{"compound": "Ti₄ZnGeC₂", "space_group": "P-6m2", "method": "PET-MAD-S 1.6 (machine-learned potential)", "G_VRH [GPa]": 83.44, "VRH Young's modulus [GPa]": 208.6, "elastic stiffness coefficient c11 [GPa]": 265.0, "elastic stiffness coefficient c12 [GPa]": 79.91, "elastic stiffness coefficient c13 [GPa]": 84.63, "elastic stiffness coefficient c33 [GPa]": 226.8}